Calculated properties

| Compound | Space group | Theory | Result |
|---|---|---|---|
| K2NpIr3O12 | R-3m, #166 | r2SCAN meta-GGA | ηQ(K) 0.08; principal EFG component Vzz at the Ir site 30.4 ×10²¹ V/m²; ηQ(Ir) 0.54 |
| Ta2Pd6Pt | C2/m, #12 | r2SCAN meta-GGA | ηQ(Ta) 0.97; frequency of the uppermost Ta NQR line 39.8 MHz; principal EFG component Vzz at the Pt site -18.9 ×10²¹ V/m²; ηQ(Pt) 0.53 |